First-principles data

crystal	symmetry	case	theory	remark	result
amorphous ternary oxide containing indium and zinc in a mole ratio of 5 to 1	-	O atom (bonded to 3 In; 3.14 Å from the defect) at interstitial H (charge +1; as a hydroxyl; nearest metals In at 2.6 Å, In at 2.8 Å, In at 2.9 Å, In at 2.9 Å and In at 3.1 Å)	LAK on r2SCAN geometries	such values missed their lab check; a learned potential made the glass; the sign means little, as η is near 1	nuclear quadrupole coupling constant C_Q of ¹⁷O 4.26 MHz
RuAl	Pm$\bar{3}$m	cleavage on the (311) plane, complementary Ru- and Al-terminated surfaces, initial interplanar distance 0.45 Å at the cleavage plane	r²SCAN	r2SCAN probably overstates the clean faces' magnetism	largest site magnetic moment with the two halves pulled rigidly apart by 0.8 Å 0.53 μ_B; largest site magnetic moment with the two halves pulled rigidly apart by 1.05 Å 0.69 μ_B; largest site magnetic moment with the two halves pulled rigidly apart by 1.4 Å 0.82 μ_B; largest site magnetic moment with the two halves pulled rigidly apart by 1.9 Å 0.90 μ_B; largest site magnetic moment with the two halves pulled rigidly apart by 2.6 Å 0.98 μ_B; largest site magnetic moment with the two halves pulled rigidly apart by 3.6 Å 1.01 μ_B